First-principles data

Calculations on Sc_Hf–Al_Zr in HfO4Zr (space group Pc, #7) (polar orthorhombic phase, Hf and Zr in alternate (001) planes, charge -1, spin 1/2, about C1 symmetry, nucleus: Sc with 7 O at 2.04 to 2.41 Å, part of the defect, 2.41 Å from the atom with the most spin) with DD-PBE0 on HSE06 geometries (remark: not checked against measurements; this charge is never the stable one) yield an e²qQ/h of ⁴⁵Sc of -28.0 MHz.

Calculations on Sc_Si–P_C in 4H-CSi (space group P63mc, #186) (4H polytype, charge +1, spin 1/2, on the quasi-cubic site of C and the quasi-cubic site of Si, about Cs symmetry, nucleus: Sc with 4 C at 2.07 to 2.37 Å and 1 P at 2.43 Å, part of the defect, 2.14 Å from the atom with the most spin) with PBEsol on HSE06 geometries (remark: not checked against measurements) yield an e²qQ/h of ⁴⁵Sc of 13.7 MHz.